- amorphous InGaZnO4, In atom (with a share of the trapped electrons; neighbours O at 2.12, 2.18, 2.19 and 2.27 Å; nearest metal Ga at 2.69 Å; 5.23 Å from the defect) at interstitial H (charge -1; as a hydroxyl; nearest metals Ga at 2.4 Å, Zn at 2.7 Å, In at 2.7 Å, Ga at 2.9 Å and Ga at 3.0 Å): r2SCAN (remark: such values missed their lab check, which had only other elements; a learned potential made the glass; metals trap two of the electrons, and in HSE06 such forms are almost never as stable as charge +1; includes a lasting rearrangement of the glass) quadrupole coupling C_Q of ¹¹⁵In 223 MHz, field-gradient asymmetry η 0.73